| Formula | Functional | Remark | Thermochemical threshold energy at 0 K [eV] |
|---|---|---|---|
| gas-phase dissociative electron attachment e⁻ + TaCl3(OMe) → TaCl3⁻ + OCH3 | CCSD(T)//ωB97X-D3(BJ) | not checked against measurements; a ground state's spin is unsure | 3.21 |
| gas-phase ion-pair formation e⁻ + AsMe2(SiMe3) → AsMe(SiMe3)⁺ (rearranged) + CH3⁻ + e⁻ | CCSD(T)//ωB97X-D3(BJ) | not checked against measurements | 9.93 |